r2SCAN meta-GGA gives wurtzite ZnO containing 25 at.% cadmium relative to total cations ((0001) layer under equibiaxial strain of 0%, one Zn$_{36}$Cd$_{12}$O$_{48}$ special quasi-random cell, domain-wall-free polarity inversion through the h-BN-like layered structure) (remark: the same calculation in r2SCAN+rVV10 missed its lab check; real films switch at far lower fields) an intrinsic coercive field from the maximum slope of the switching path, forward of 26.4 MV/cm and an ideal coercive field from the steepest point of the switching energy profile, backward of 26.4 MV/cm.
r2SCAN meta-GGA predicts that Al/Ta co-substituted Pca2₁ Hf$_{0.5}$Zr$_{0.5}$O$_2$ (Al on 6.25% of cation sites, Ta on 6.25% of cation sites) (film orientation (001), biaxial strain -2%, one Hf$_{14}$Zr$_{14}$Al$_2$Ta$_2$O$_{64}$ SQS, switching path: uniform, polar ↔ spacer layer swap) (remark: the same calculation in r2SCAN+rVV10 missed its lab check; real films switch at far lower fields) has an intrinsic coercive field from the maximum slope of the switching path, forward of 14.6 MV/cm and an ideal coercive field from the steepest point of the switching energy profile, backward of 12.6 MV/cm.
r2SCAN meta-GGA predicts that polar orthorhombic (Pca21) Hf0.5Zr0.5O2 with Zn on 3.12% of the cation sites and compensating vacancies on 1.56% of the O sites ((111) film at -2% biaxial strain, one quasi-random Zr16Hf15ZnO63 cell, uniform polarization reversal with oxygen crossing the cation planes, through Pbcm) (remark: the same calculation in r2SCAN+rVV10 missed its lab check; real films switch at far lower fields) has an intrinsic coercive field from the maximum slope of the switching path, forward of 15.5 MV/cm and an ideal coercive field from the steepest point of the switching energy profile, backward of 16.1 MV/cm.
DFT (PBEsol) gives wurtzite AlN with Y on 8.33% of the cation sites ((0001) film at -2% biaxial strain, one quasi-random Al44Y4N48 cell, uniform polarization reversal through the layered hexagonal structure) (remark: the same calculation in r2SCAN+rVV10 missed its lab check; real films switch at far lower fields) an intrinsic coercive field from the maximum slope of the switching path, forward of 41.6 MV/cm and an ideal coercive field from the steepest point of the switching energy profile, backward of 41.6 MV/cm.
DFT-LDA predicts that Hf-doped wurtzite Al$_{0.75}$Sc$_{0.25}$N with Hf on 6.25% of cation sites and charge-compensating vacancies on 2.08% of cation sites ((0001) layer under equibiaxial strain of -2%, one Al$_{32}$Sc$_{12}$Hf$_3$N$_{48}$ special quasi-random cell, domain-wall-free polarity inversion through the h-BN-like layered structure) (remark: the same calculation in r2SCAN+rVV10 missed its lab check; real films switch at far lower fields) has an intrinsic coercive field from the maximum slope of the switching path, forward of 25.1 MV/cm and an ideal coercive field from the steepest point of the switching energy profile, backward of 24.8 MV/cm.
r²SCAN+rVV10 gives Sc/Mo co-substituted Pca2₁ HfO$_2$ (Sc on 12.5% of cation sites, Mo on 6.25% of cation sites) (zero stress, single Hf$_{26}$Sc$_4$Mo$_2$O$_{64}$ SQS, homogeneous polarization switching via the tetragonal phase) (remark: this method missed its lab check; the tetragonal structure is distorted; real films switch at far lower fields) an intrinsic coercive field from the maximum slope of the switching path, forward of 14.8 MV/cm and an ideal coercive field from the steepest point of the switching energy profile, backward of 12.7 MV/cm.
r2SCAN meta-GGA predicts that Ca/Nb co-substituted Pca2₁ ZrO$_2$ (Ca on 3.12% of cation sites, Nb on 6.25% of cation sites) (zero stress, single Zr$_{29}$Nb$_2$CaO$_{64}$ SQS, homogeneous polarization switching via the tetragonal phase) (remark: the same calculation in r2SCAN+rVV10 missed its lab check; real films switch at far lower fields) has an intrinsic coercive field from the maximum slope of the switching path, forward of 9.3 MV/cm and an ideal coercive field from the steepest point of the switching energy profile, backward of 8.8 MV/cm.
r2SCAN meta-GGA gives Y/V co-substituted Pca2₁ Hf$_{0.5}$Zr$_{0.5}$O$_2$ (Y on 9.38% of cation sites, V on 9.38% of cation sites) (zero stress, single Hf$_{13}$Zr$_{13}$Y$_3$V$_3$O$_{64}$ SQS, homogeneous polarization switching via the tetragonal phase) (remark: the same calculation in r2SCAN+rVV10 missed its lab check; the polar phase is strongly distorted; real films switch at far lower fields) an intrinsic coercive field from the maximum slope of the switching path, forward of 18.0 MV/cm and an ideal coercive field from the steepest point of the switching energy profile, backward of 12.7 MV/cm.
DFT-LDA predicts that polar o-HfO$_2$ with 6.25% of the cations replaced by Sc and 1.56% of the O sites left vacant as compensation ((001) thin film, in-plane biaxial strain +2%, one Hf$_{30}$Sc$_2$O$_{63}$ quasirandom supercell, homogeneous ferroelectric switching along the Pbcm path in which O²⁻ penetrates the cation planes) (remark: the same calculation in r2SCAN+rVV10 missed its lab check; real films switch at far lower fields) has an intrinsic coercive field from the maximum slope of the switching path, forward of 17.6 MV/cm and an ideal coercive field from the steepest point of the switching energy profile, backward of 17.4 MV/cm.
r²SCAN+rVV10 gives Y/Ta co-substituted Pca2₁ Hf$_{0.5}$Zr$_{0.5}$O$_2$ (Y on 6.25% of cation sites, Ta on 6.25% of cation sites) ((001) film, 0% biaxial strain, Hf$_{14}$Zr$_{14}$Y$_2$Ta$_2$O$_{64}$ SQS cell, homogeneous polarization switching via the tetragonal phase) (remark: this method missed its lab check; real films switch at far lower fields) an intrinsic coercive field from the maximum slope of the switching path, forward of 13.8 MV/cm and an ideal coercive field from the steepest point of the switching energy profile, backward of 11.9 MV/cm.
r2SCAN meta-GGA gives polar o-Hf$_{0.5}$Zr$_{0.5}$O$_2$ with 3.12% of the cations replaced by Ba and 1.56% of the O sites left vacant as compensation (film orientation (111), biaxial strain +2%, one Zr$_{16}$Hf$_{15}$BaO$_{63}$ SQS, switching path: uniform, polar ↔ spacer layer swap) (remark: the same calculation in r2SCAN+rVV10 missed its lab check; another path to the same state is lower; real films switch at far lower fields) an intrinsic coercive field from the maximum slope of the switching path, forward of 9.2 MV/cm and an ideal coercive field from the steepest point of the switching energy profile, backward of 8.9 MV/cm.
DFT (PBEsol) gives polar orthorhombic (Pca21) HfO$_2$ with Ti on 12.5% of the cation sites (film orientation (111), biaxial strain +2%, one Hf$_{28}$Ti$_4$O$_{64}$ SQS, switching path: uniform, polar ↔ spacer layer swap) (remark: the same calculation in r2SCAN+rVV10 missed its lab check; real films switch at far lower fields) an intrinsic coercive field from the maximum slope of the switching path, forward of 8.7 MV/cm and an ideal coercive field from the steepest point of the switching energy profile, backward of 7.9 MV/cm.
DFT (PBEsol) gives polar o-HfO$_2$ with 6.25% of the cations replaced by Ca and 3.12% of the O sites left vacant as compensation (film orientation (111), biaxial strain +2%, one Hf$_{30}$Ca$_2$O$_{62}$ SQS, switching path: uniform, polar ↔ spacer layer swap) (remark: the same calculation in r2SCAN+rVV10 missed its lab check; real films switch at far lower fields) an intrinsic coercive field from the maximum slope of the switching path, forward of 7.4 MV/cm and an ideal coercive field from the steepest point of the switching energy profile, backward of 5.0 MV/cm.
DFT-LDA predicts that Ca and Ti co-doped wurtzite AlN (16.7% and 16.7% of cation sites, respectively) ((0001) layer under equibiaxial strain of +1%, one Al$_{32}$Ca$_8$Ti$_8$N$_{48}$ special quasi-random cell, domain-wall-free polarity inversion through the h-BN-like layered structure) (remark: the same calculation in r2SCAN+rVV10 missed its lab check; real films switch at far lower fields) has an intrinsic coercive field from the maximum slope of the switching path, forward of 23.5 MV/cm and an ideal coercive field from the steepest point of the switching energy profile, backward of 21.9 MV/cm.
r²SCAN+rVV10 gives Ba/Ta co-substituted Pca2₁ ZrO$_2$ (Ba on 3.12% of cation sites, Ta on 6.25% of cation sites) (zero stress, single Zr$_{29}$Ta$_2$BaO$_{64}$ SQS, homogeneous polarization switching via the tetragonal phase) (remark: this method missed its lab check; real films switch at far lower fields) an intrinsic coercive field from the maximum slope of the switching path, forward of 12.1 MV/cm and an ideal coercive field from the steepest point of the switching energy profile, backward of 9.0 MV/cm.
DFT (PBEsol) gives polar orthorhombic (Pca21) Hf0.5Zr0.5O2 ((011) film at -1% biaxial strain, one quasi-random Hf16Zr16O64 cell, uniform polarization reversal with the polar and spacer layers swapping roles) (remark: the same calculation in r2SCAN+rVV10 missed its lab check; real films switch at far lower fields) an intrinsic coercive field from the maximum slope of the switching path, forward of 13.9 MV/cm and an ideal coercive field from the steepest point of the switching energy profile, backward of 13.9 MV/cm.
r²SCAN+rVV10 predicts that polar o-HfO$_2$ with 6.25% of the cations replaced by La and 1.56% of the O sites left vacant as compensation ((111) thin film, in-plane biaxial strain 0%, one Hf$_{30}$La$_2$O$_{63}$ quasirandom supercell, homogeneous ferroelectric switching along the Pbcm path in which O²⁻ penetrates the cation planes) (remark: this method missed its lab check; real films switch at far lower fields) has an intrinsic coercive field from the maximum slope of the switching path, forward of 18.4 MV/cm and an ideal coercive field from the steepest point of the switching energy profile, backward of 17.4 MV/cm.
r²SCAN+rVV10 gives polar Pca2₁ ZrO$_2$ with cation-site La and anion-site Cl fractions of 6.25% and 3.12% respectively (zero stress, one Zr$_{30}$La$_2$O$_{62}$Cl$_2$ SQS supercell, coherent switching, oxygen moving across the cation planes, Pbcm pathway) (remark: this method missed its lab check; real films switch at far lower fields) an intrinsic coercive field from the maximum slope of the switching path, forward of 12.8 MV/cm and an ideal coercive field from the steepest point of the switching energy profile, backward of 11.0 MV/cm.
r2SCAN meta-GGA predicts that polar orthorhombic (Pca21) HfO2 with Gd on 12.5% of the cation sites and compensating vacancies on 3.12% of the O sites ((001) film at -2% biaxial strain, one quasi-random Hf28Gd4O62 cell, uniform polarization reversal with the polar and spacer layers swapping roles) (remark: the same calculation in r2SCAN+rVV10 missed its lab check; includes an atom's hop to another site; real films switch at far lower fields) has an intrinsic coercive field from the maximum slope of the switching path, forward of 11.1 MV/cm and an ideal coercive field from the steepest point of the switching energy profile, backward of 3.3 MV/cm.
DFT (PBEsol) gives polar orthorhombic (Pca21) ZrO$_2$ with Sn on 6.25% of the cation sites ((111) thin film, in-plane biaxial strain +2%, one Zr$_{30}$Sn$_2$O$_{64}$ quasirandom supercell, homogeneous ferroelectric switching along the Pbcm path in which O²⁻ penetrates the cation planes) (remark: the same calculation in r2SCAN+rVV10 missed its lab check; real films switch at far lower fields) an intrinsic coercive field from the maximum slope of the switching path, forward of 14.4 MV/cm and an ideal coercive field from the steepest point of the switching energy profile, backward of 14.9 MV/cm.
DFT (PBEsol) predicts that wurtzite AlN with Mg on 8.33% of the cation sites and Zr on 8.33% of the cation sites ((0001) film at +3% biaxial strain, one quasi-random Al40Mg4Zr4N48 cell, uniform polarization reversal through the layered hexagonal structure) (remark: the same calculation in r2SCAN+rVV10 missed its lab check; real films switch at far lower fields) has an intrinsic coercive field from the maximum slope of the switching path, forward of 13.0 MV/cm and an ideal coercive field from the steepest point of the switching energy profile, backward of 13.0 MV/cm.
DFT-LDA predicts that polar orthorhombic (Pca21) Hf0.5Zr0.5O2 with Mg on 6.25% of the cation sites and Nb on 12.5% of the cation sites (stress-free, one quasi-random Hf13Zr13Nb4Mg2O64 cell, uniform polarization reversal with the polar and spacer layers swapping roles) (remark: the same calculation in r2SCAN+rVV10 missed its lab check; real films switch at far lower fields) has an intrinsic coercive field from the maximum slope of the switching path, forward of 9.7 MV/cm and an ideal coercive field from the steepest point of the switching energy profile, backward of 10.8 MV/cm.
DFT-LDA gives wurtzite AlN with Mg on 16.7% of the cation sites and Ti on 16.7% of the cation sites ((0001) film at +1% biaxial strain, one quasi-random Al32Mg8Ti8N48 cell, uniform polarization reversal through the layered hexagonal structure) (remark: the same calculation in r2SCAN+rVV10 missed its lab check; real films switch at far lower fields) an intrinsic coercive field from the maximum slope of the switching path, forward of 16.3 MV/cm and an ideal coercive field from the steepest point of the switching energy profile, backward of 16.0 MV/cm.
DFT (PBEsol) gives polar Pca2₁ orthorhombic ZrO$_2$ (coherent (nucleation-free) switching through Pbcm, oxygen shifting across the cation planes, (011) film, -3% biaxial strain) (remark: the same calculation in r2SCAN+rVV10 missed its lab check; real films switch at far lower fields) an intrinsic coercive field from the maximum slope of the switching path, forward of 13.7 MV/cm and an ideal coercive field from the steepest point of the switching energy profile, backward of 13.6 MV/cm.